Calculations on substitutional Ti solute on the Ru site at the (0001) growth fault (I1) in Ru [P6₃/mmc] with r2SCAN yield a Bader charge of Ti (on the site nearest the fault plane) of 1.45 e, a distance from Ti to its nearest atom (on the site nearest the fault plane) of 2.68 Å, a Bader charge of Ti (far from the fault) of 1.45 e, a distance from Ti to its nearest atom (far from the fault) of 2.651 Å and a relaxation volume (far from the fault) of 1.8 Å³. With LAK ΔSCF on r²SCAN geometries, we obtain for an In atom (neighbours O at 2.06, 2.09, 2.13, 2.15 and 2.25 Å; nearest metal Ga at 3.01 Å) in a-InGaZnO₄ model prepared by cooling at 270 K/ps (pristine structure from quench run 5) (remark: not checked against measurements; a learned potential made the glass) a core-level In 3d binding-energy shift (relative to its element's mean in the defect-free film) of 0.08 eV. With r²SCAN+rVV10, we obtain for the 180° domain wall on the (31-40) plane in wurtzite AlN (at +2% biaxial strain transverse to the polar axis, IDB* domain wall, kink-to-kink distance 3½ cells, step carried by the kinks already present) (remark: this method missed its lab check) an expansion across the wall of 4 pm. Calculations on Al(CH3)2Cl/Cu₂O(111) (clean surface) (associative (non-dissociative) adsorption at 0.81 nm⁻²) with ωB97M-V//r²SCAN+rVV10 (remark: not checked against measurements; counts from the monomer, though the vapour can be largely dimers; the surface is metastable, as it has a lower form; at best metastable, as a reacted form is lower in r2SCAN+rVV10) yield an adsorption energy (negative if bound) of -3.30 eV. With r2SCAN, we obtain for F incorporated on the O sublattice complexed with Al incorporated on the Si sublattice in α-quartz SiO₂ [P3₂21] (charge 0, C1 symmetry, atom: the defect's F, with 1 Si and 1 Al as neighbours) an on-site force constant (stiffest axis, with all other atoms held) of 26.4 eV/Å², an on-site force constant (middle axis, with all other atoms held) of 6.46 eV/Å² and an on-site force constant (softest axis, with all other atoms held) of 3.83 eV/Å². Calculations on the reactant complex of the gas-phase reaction Si(CH3)3(N(CH3)2) + SiF(OH)(OSiH3)2 → Si(CH3)3(OSiF(OSiH3)2) + HN(CH3)2 (singlet; second reactant: a molecular model of a silanol beside a fluoride; surface modeled: silica) with PW6B95-D3(BJ)//ωB97X-D3(BJ) (remark: not checked against measurements) yield an enthalpy at 298 K relative to the separated reactants of -49.7 kJ/mol. Calculations on the reaction SiF* + H* → HF* + Si* on Si-terminated hexagonal MoSi2(10-11) with rev-vdW-DF2 yield a F-Si distance in the transition state (breaking bond) of 2.00 Å, a F-H distance in the transition state (forming bond) of 1.18 Å, a magnitude of the transition state's imaginary frequency (rigid slab) of 849 cm-1, a net Bader charge on the adsorbate in the transition state of -0.09 e and a zero-point correction to the forward barrier of -0.10 eV. Calculations on Pd2B [Pnnm] (averaged over orientations, single crystal with fully diffuse surfaces) with r²SCAN with spin–orbit coupling + a Boltzmann size-effect model (remark: not checked against measurements; its bulk resistivity comes from a calculation that missed its lab check) yield a thin-film resistivity at 295 K (5 nm thick) of 28.5 μΩ cm, a thin-film resistivity at 295 K (10 nm thick) of 21.3 μΩ cm, a thin-film resistivity at 295 K (20 nm thick) of 17.4 μΩ cm and a thin-film resistivity at 295 K (50 nm thick) of 15.1 μΩ cm.